formula & system & theory & remark & result \\
\hline
hydroxyl-covered (0001) face of alpha-Al2O3 bearing 15.3 bridged OH groups per square nanometre & C atom (in a molecule with no bond to the surface; bonded to 2 H and 2 C; one of 4 alike) of intact adsorbed HexSH, coverage 0.73 per nm² & r2SCAN+rVV10 & - & r(C-H) 1.10 Å; shortest C–C bond length 1.52 Å; largest bond length d(C–C) 1.53 Å; vertical distance above the highest heavy atom of the adsorbate-free surface 4.1 Å \\
hydroxylated (001) surface of monoclinic HfO2 with 7.6 bridging OH groups per nm² & C atom (in C12H29N3Ta; bonded to 3 H and C; one of 7 alike) of the adsorbed product of the step O-H* + Ta(NtBu)(NEt2)3 → O-Ta(NtBu)(NEt2)2* + HNEt2, coverage 0.95 per nm² & r2SCAN+rVV10 & the product may have lower forms & r(C-H) 1.09 Å; length of the C–C bond 1.53 Å; vertical distance above the highest heavy atom of the adsorbate-free surface 3.2 Å \\
α-cristobalite SiO2(101) with 4.9 single silanols per nm² & C atom (in C4H10InO3; bonded to 2 H, C and In) of the adsorbed product of the step O-InEt2* + O3 → O-InEt(OOOEt)* (earlier: InEt3 binds at O-H and loses Et as C2H6), coverage 0.61 per nm² & r2SCAN+rVV10 & the product may have lower forms & r(C-H) 1.09 Å; length of the C–C bond 1.53 Å; r(C-In) 2.14 Å; vertical distance above the highest heavy atom of the adsorbate-free surface 2.4 Å \\
(0001) face of ruthenium with 25% of its hcp hollows filled by oxygen in a 2×2 superstructure & C atom (bonded to H and 2 C, and to Ru of the surface; C-C 1.44 to 1.45 Å, C-surface Ru 2.40 Å) of intact adsorbed CpH, coverage 0.99 per nm² & r2SCAN+rVV10 & a bond of the surface opens & r(C-H) 1.09 Å; vertical distance above the highest heavy atom of the adsorbate-free surface 0.9 Å \\
bare β-Si3N4(0001) & C atom (in C12H9Co2O6; bonded to 3 H and C; one of 3 alike) of reacted dicobalt hexacarbonyl tert-butylacetylene (split into C12H9Co2O6 (on N and Si) and H (on N)), coverage 0.67 per nm² & r2SCAN+rVV10 & the surface is metastable, as it has a lower form; other products may be lower & r(C-H) 1.09 Å; length of the C–C bond 1.54 Å; vertical distance above the highest heavy atom of the adsorbate-free surface 3.5 Å \\
(001)-oriented anatase TiO2 after surface hydroxylation (4.7 × 10¹⁴ terminal OH groups/cm²) & C atom (in C7H20NSi, which has no bond to the surface; bonded to 3 H and Si; C-Si 1.87 Å) of reacted SiMe3(NEt2) (turned into C7H20NSi (with H from the slab, with no bond to the surface)), coverage 0.78 per nm² & r2SCAN+rVV10 & the real surface's full reconstruction is left out; other products may be lower & r(C-H) 1.09 Å; vertical distance above the highest heavy atom of the adsorbate-free surface 4.5 Å \\
bare Si(100), with buckled dimers (p(2×2)) & C atom (in C12H29N3Ta; bonded to 2 H, N and C; one of 4 alike) of reacted Ta(NtBu)(NEt2)3 (split into C12H29N3Ta (on Si) and C4H10N (on Si)), coverage 0.42 per nm² & r2SCAN+rVV10 & other products may be lower & r(C-H) 1.09 Å; r(C-N) 1.46 Å; length of the C–C bond 1.52 Å; vertical distance above the highest heavy atom of the adsorbate-free surface 4.4 Å \\
hydroxylated monoclinic ZrO2(-111), with 4.5 bridging OH per nm² & C atom (bonded to 2 H, C and Al; C-C 1.54 Å, C-Al 1.98 Å) of intact adsorbed AlEt3, coverage 0.75 per nm² & r2SCAN+rVV10 & a bond of the surface opens & r(C-H) 1.10 Å; vertical distance above the highest heavy atom of the adsorbate-free surface 3.7 Å \\